Relaxed structures from a DFT study of these cases, among others:
- the reaction O(surface) + 2 HCl(g) → 2 Cl(surface) + H2O(g) on initially bare MgO(100), after replacing 0.7 O per nm² by 2 Cl each
- the reaction O(surface) + Cl2(g) → 2 Cl(surface) + 1/2 O2(g) on initially bare MgO(100), after replacing 0.7 O per nm² by 2 Cl each
- the removal of one surface atom as MgCl2(g) on initially bare MgO(100), after replacing 0.7 O per nm² by 2 Cl each
- the reaction O(surface) + 2 HCl(g) → 2 Cl(surface) + H2O(g) on initially bare MgO(100), after replacing 2.8 O per nm² by 2 Cl each
- the reaction O(surface) + Cl2(g) → 2 Cl(surface) + 1/2 O2(g) on initially bare MgO(100), after replacing 2.8 O per nm² by 2 Cl each
- the removal of one surface atom as MgCl2(g) on initially bare MgO(100), after replacing 2.8 O per nm² by 2 Cl each
- the reaction O(surface) + 2 HCl(g) → 2 Cl(surface) + H2O(g) on initially bare MgO(100), after replacing 5.7 O per nm² by 2 Cl each
- the reaction O(surface) + Cl2(g) → 2 Cl(surface) + 1/2 O2(g) on initially bare MgO(100), after replacing 5.7 O per nm² by 2 Cl each

They can include metastable forms and reference structures, such as a clean host or a free molecule. Learned potentials proposed many of the starting structures, and made any amorphous part.

The surface at one coverage (Cl2Mg48O47), relaxed in r2SCAN+rVV10 with the first 32 atoms held:
97
Lattice="11.8655 0 0 0 11.8655 0 0 0 24" pbc="T T F"
O 1.464 1.476 2
O 4.431 1.476 2
O 7.397 1.476 2
O 10.364 1.476 2
Mg 2.948 2.96 2.04
Mg 5.915 2.96 2.04
Mg 8.881 2.96 2.04
Mg 11.847 2.96 2.04
O 1.464 4.442 2
O 4.431 4.442 2
O 7.397 4.442 2
O 10.364 4.442 2
Mg 2.948 5.926 2.04
Mg 5.915 5.926 2.04
Mg 8.881 5.926 2.04
Mg 11.847 5.926 2.04
O 1.464 7.408 2
O 4.431 7.408 2
O 7.397 7.408 2
O 10.364 7.408 2
Mg 2.948 8.892 2.04
Mg 5.915 8.892 2.04
Mg 8.881 8.892 2.04
Mg 11.847 8.892 2.04
O 1.464 10.375 2
O 4.431 10.375 2
O 7.397 10.375 2
O 10.364 10.375 2
Mg 2.948 11.859 2.04
Mg 5.915 11.859 2.04
Mg 8.881 11.859 2.04
Mg 11.847 11.859 2.04
Mg 10.339 1.493 4.001
Mg 1.471 1.479 4.144
Mg 4.455 1.494 4.131
O 8.912 2.932 4.132
O 2.936 2.961 4.125
O 5.911 2.959 4.117
Mg 4.454 4.435 4.136
Mg 7.39 4.427 4.124
Mg 1.479 4.458 4.118
O 2.945 5.928 4.117
O 5.901 5.941 4.101
O 8.893 5.935 4.107
O 11.846 5.915 4.129
Mg 1.471 7.403 4.121
Mg 4.434 7.404 4.112
Mg 7.389 7.4 4.115
Mg 10.361 7.402 4.109
O 2.948 8.89 4.115
O 5.91 8.893 4.111
O 8.883 8.899 4.116
O 11.852 8.898 4.119
Mg 1.485 10.36 4.113
Mg 4.436 10.375 4.119
Mg 7.38 10.366 4.11
Mg 10.362 10.372 4.135
O 5.915 11.849 4.114
O 2.939 11.857 4.123
O 8.921 0.005 4.156
O 11.82 0.023 4.175
Mg 7.4 1.51 4.155
O 11.819 2.93 4.183
Mg 10.329 4.423 4.17
O 7.373 4.543 6.123
Mg 5.902 0.006 6.206
O 7.431 1.417 6.167
O 1.453 1.474 6.242
O 4.425 1.473 6.242
Mg 2.986 2.966 6.208
O 1.49 4.473 6.245
O 4.418 4.453 6.239
Mg 2.963 5.932 6.209
Mg 5.911 5.931 6.203
Mg 8.862 5.948 6.188
Mg 11.841 5.948 6.211
O 1.463 7.409 6.237
O 4.429 7.414 6.232
O 7.397 7.426 6.223
O 10.364 7.412 6.228
Mg 2.965 8.88 6.203
Mg 5.907 8.883 6.2
Mg 8.872 8.862 6.195
Mg 11.849 8.86 6.198
O 1.499 10.341 6.242
O 7.371 10.333 6.231
O 4.434 10.375 6.231
O 10.369 10.383 6.234
Mg 0.112 11.731 6.24
Mg 8.749 11.738 6.229
Mg 2.988 11.86 6.205
Mg 0.091 3.087 6.254
O 10.356 4.428 6.284
Mg 5.906 2.976 6.429
Mg 8.621 3.105 6.601
Cl 10.399 1.438 7.405
Cl 7.106 3.057 8.685

The surface at one coverage (Cl8Mg48O44), relaxed in r2SCAN+rVV10 with the first 32 atoms held:
100
Lattice="11.8655 0 0 0 11.8655 0 0 0 24" pbc="T T F"
O 1.464 1.476 2
O 4.431 1.476 2
O 7.397 1.476 2
O 10.364 1.476 2
Mg 2.948 2.96 2.04
Mg 5.915 2.96 2.04
Mg 8.881 2.96 2.04
Mg 11.847 2.96 2.04
O 1.464 4.442 2
O 4.431 4.442 2
O 7.397 4.442 2
O 10.364 4.442 2
Mg 2.948 5.926 2.04
Mg 5.915 5.926 2.04
Mg 8.881 5.926 2.04
Mg 11.847 5.926 2.04
O 1.464 7.408 2
O 4.431 7.408 2
O 7.397 7.408 2
O 10.364 7.408 2
Mg 2.948 8.892 2.04
Mg 5.915 8.892 2.04
Mg 8.881 8.892 2.04
Mg 11.847 8.892 2.04
O 1.464 10.375 2
O 4.431 10.375 2
O 7.397 10.375 2
O 10.364 10.375 2
Mg 2.948 11.859 2.04
Mg 5.915 11.859 2.04
Mg 8.881 11.859 2.04
Mg 11.847 11.859 2.04
Mg 7.399 1.421 4.038
Mg 4.462 10.404 4.036
O 5.916 11.858 4.05
O 8.835 0.007 4.076
Mg 4.468 1.446 4.113
Mg 1.457 1.484 4.147
O 11.851 2.962 4.105
Mg 1.465 4.437 4.13
Mg 7.416 4.459 4.119
Mg 10.388 4.45 4.102
O 2.95 5.905 4.128
O 5.905 5.913 4.137
O 8.892 5.939 4.095
O 11.841 5.921 4.083
Mg 1.439 7.394 4.095
Mg 4.414 7.386 4.144
Mg 7.403 7.412 4.135
Mg 10.376 7.407 4.097
O 8.841 8.918 4.144
O 11.83 8.89 4.088
Mg 1.438 10.358 4.128
Mg 7.396 10.445 4.096
O 11.858 11.857 4.123
Mg 10.34 1.44 4.156
O 2.999 2.936 4.187
O 8.847 2.934 4.154
Mg 4.414 4.444 4.165
O 2.983 8.919 4.157
O 5.905 8.958 4.234
Mg 10.329 10.423 4.155
O 2.999 11.83 4.218
O 5.934 2.927 4.253
O 7.474 4.497 6.138
O 1.373 7.395 6.12
O 1.451 1.47 6.21
O 10.384 1.542 6.178
Mg 11.85 2.962 6.215
Mg 9.043 3.098 6.236
O 1.423 4.456 6.185
O 10.405 4.493 6.208
Mg 8.908 5.944 6.2
Mg 11.844 5.927 6.207
O 4.412 7.362 6.167
O 7.435 7.427 6.211
O 10.375 7.386 6.209
Mg 9.004 8.806 6.207
Mg 11.82 8.888 6.19
O 1.425 10.316 6.191
O 10.366 10.332 6.194
Mg 6.021 3.221 6.347
Mg 2.856 5.966 6.289
Mg 5.976 5.961 6.349
Mg 2.783 8.718 6.283
Mg 5.876 8.661 6.311
Mg -0.001 11.846 6.318
Mg 2.694 11.799 6.314
Mg 2.775 3.023 6.444
O 4.413 4.459 6.495
Cl 4.646 1.298 6.662
Cl 7.375 10.514 6.885
Mg 9.418 0.053 7.097
Cl 4.237 10.159 7.469
Cl 7.657 1.822 7.705
Mg 4.165 4.738 8.61
Cl 11.129 11.845 8.745
Cl 2.661 6.475 8.756
Cl 6.297 5.56 8.865
Cl 2.884 2.862 8.96

The surface at one coverage (Cl16Mg48O40), relaxed in r2SCAN+rVV10 with the first 32 atoms held:
104
Lattice="11.8655 0 0 0 11.8655 0 0 0 24" pbc="T T F"
O 1.464 1.476 2
O 4.431 1.476 2
O 7.397 1.476 2
O 10.364 1.476 2
Mg 2.948 2.96 2.04
Mg 5.915 2.96 2.04
Mg 8.881 2.96 2.04
Mg 11.847 2.96 2.04
O 1.464 4.442 2
O 4.431 4.442 2
O 7.397 4.442 2
O 10.364 4.442 2
Mg 2.948 5.926 2.04
Mg 5.915 5.926 2.04
Mg 8.881 5.926 2.04
Mg 11.847 5.926 2.04
O 1.464 7.408 2
O 4.431 7.408 2
O 7.397 7.408 2
O 10.364 7.408 2
Mg 2.948 8.892 2.04
Mg 5.915 8.892 2.04
Mg 8.881 8.892 2.04
Mg 11.847 8.892 2.04
O 1.464 10.375 2
O 4.431 10.375 2
O 7.397 10.375 2
O 10.364 10.375 2
Mg 2.948 11.859 2.04
Mg 5.915 11.859 2.04
Mg 8.881 11.859 2.04
Mg 11.847 11.859 2.04
O 2.948 0.001 4.043
O 11.839 0.003 4.048
O 2.962 2.951 4.043
Mg 10.353 10.453 4.031
O 5.901 0.014 4.055
O 8.898 0.012 4.069
Mg 1.519 1.446 4.102
Mg 7.342 1.432 4.108
Mg 10.368 1.401 4.088
Mg 4.432 1.47 4.087
O 5.91 2.937 4.057
Mg 4.435 4.341 4.07
Mg 10.367 4.428 4.118
O 0.007 5.921 4.121
O 8.865 5.898 4.103
Mg 4.431 7.42 4.141
Mg 7.397 7.415 4.112
Mg 10.358 7.4 4.098
Mg 1.457 10.476 4.103
Mg 4.44 10.481 4.106
Mg 1.538 4.39 4.203
Mg 7.34 4.375 4.187
O 5.862 5.907 4.221
Mg 1.453 7.429 4.153
O 5.864 8.885 4.224
O 8.934 8.9 4.153
O 11.819 8.941 4.228
O 8.878 2.904 4.257
O 11.858 2.922 4.251
O 2.988 5.933 4.253
O 2.949 8.915 4.27
Mg 7.41 10.489 4.285
O 10.371 4.467 6.183
Mg 8.908 5.921 6.193
Mg 11.804 5.918 6.207
O 10.339 7.316 6.167
O 1.415 7.435 6.246
O 7.431 7.351 6.172
Mg 8.825 8.715 6.225
Mg 8.896 3.142 6.316
Mg 0.012 3.174 6.332
O 7.458 4.516 6.322
Mg 6.057 5.998 6.293
Mg 6.082 8.878 6.337
O 7.531 10.172 6.254
O 1.423 4.562 6.376
Mg 2.789 6.013 6.356
Mg 11.74 8.651 6.356
Mg 2.889 8.816 6.377
O 4.44 7.424 6.597
Cl 1.18 10.57 6.63
Cl 1.942 1.605 6.663
Cl 4.463 4.029 6.672
Cl 4.41 10.781 6.678
Cl 10.391 1.21 6.77
Cl 6.95 1.433 6.894
Mg 6.643 3.647 7.915
Cl 10.146 9.8 7.902
Mg 7.79 11.05 7.902
Mg 2.349 3.599 8.027
Mg 2.488 11.752 8.5
Mg 4.527 7.515 8.666
Cl 6.36 9.133 8.945
Cl 0.142 3.423 9.017
Cl 8.78 3.418 8.983
Cl 2.735 5.844 8.976
Cl 6.198 5.762 8.997
Cl 2.847 9.235 9.105
Mg 10.497 1.491 9.243
Cl 3.705 1.861 9.314
Cl 0.481 0.068 9.817
Cl 8.614 0.174 9.908

The surface at one coverage (Cl16Mg48O40), relaxed in r2SCAN+rVV10 with the first 32 atoms held:
104
Lattice="11.8655 0 0 0 11.8655 0 0 0 24" pbc="T T F"
O 1.464 1.476 2
O 4.431 1.476 2
O 7.397 1.476 2
O 10.364 1.476 2
Mg 2.948 2.96 2.04
Mg 5.915 2.96 2.04
Mg 8.881 2.96 2.04
Mg 11.847 2.96 2.04
O 1.464 4.442 2
O 4.431 4.442 2
O 7.397 4.442 2
O 10.364 4.442 2
Mg 2.948 5.926 2.04
Mg 5.915 5.926 2.04
Mg 8.881 5.926 2.04
Mg 11.847 5.926 2.04
O 1.464 7.408 2
O 4.431 7.408 2
O 7.397 7.408 2
O 10.364 7.408 2
Mg 2.948 8.892 2.04
Mg 5.915 8.892 2.04
Mg 8.881 8.892 2.04
Mg 11.847 8.892 2.04
O 1.464 10.375 2
O 4.431 10.375 2
O 7.397 10.375 2
O 10.364 10.375 2
Mg 2.948 11.859 2.04
Mg 5.915 11.859 2.04
Mg 8.881 11.859 2.04
Mg 11.847 11.859 2.04
O 2.963 8.906 4.028
O 8.866 8.906 4.028
Mg 1.541 10.375 4.038
Mg 10.288 10.375 4.038
O 2.963 11.845 4.028
O 8.866 11.844 4.028
Mg 4.429 1.364 4.119
Mg 7.4 1.364 4.119
O 11.847 2.942 4.124
Mg 1.443 4.443 4.121
Mg 10.386 4.442 4.121
O 11.847 5.942 4.124
Mg 4.429 7.521 4.119
Mg 7.4 7.521 4.119
O 5.914 8.915 4.065
Mg 4.439 10.375 4.078
Mg 7.39 10.375 4.078
O 5.914 11.836 4.065
Mg 1.517 1.431 4.182
Mg 10.311 1.431 4.182
O 2.998 2.958 4.217
O 8.83 2.958 4.217
Mg 4.424 4.443 4.17
Mg 7.405 4.442 4.17
O 2.998 5.927 4.217
O 8.83 5.927 4.217
Mg 1.518 7.454 4.182
Mg 10.311 7.454 4.182
O 11.847 8.914 4.2
O 11.847 11.836 4.2
O 5.914 2.959 4.36
O 5.914 5.926 4.36
Mg 11.847 0.236 6.239
O 1.418 4.442 6.187
O 10.411 4.442 6.187
Mg 11.847 8.649 6.239
O 1.412 1.557 6.32
O 10.417 1.557 6.32
Mg 2.765 2.999 6.318
Mg 9.064 2.999 6.32
Mg 11.847 3.009 6.252
Mg 2.765 5.886 6.318
Mg 9.063 5.886 6.317
Mg 11.847 5.876 6.253
O 1.412 7.328 6.32
O 10.417 7.328 6.32
Mg 5.914 3.011 6.47
Mg 5.914 5.874 6.47
Cl 1.738 10.375 6.47
Cl 10.09 10.375 6.47
O 4.379 4.443 6.627
O 7.45 4.443 6.627
Cl 4.355 1.097 6.677
Cl 7.473 1.096 6.677
Cl 4.355 7.788 6.677
Cl 7.473 7.788 6.677
Mg 2.259 0.53 7.998
Mg 9.57 0.53 7.998
Mg 2.259 8.354 7.998
Mg 9.57 8.354 7.999
Mg 4.177 4.442 8.726
Mg 7.651 4.443 8.725
Cl 11.847 0.255 8.859
Cl 11.847 8.63 8.86
Cl 2.486 2.764 9.005
Cl 9.342 2.765 9.004
Cl 2.486 6.121 9.005
Cl 9.342 6.121 9.005
Cl 5.914 2.81 9.11
Cl 5.914 6.075 9.11
Cl 3.215 10.375 9.157
Cl 8.614 10.375 9.158
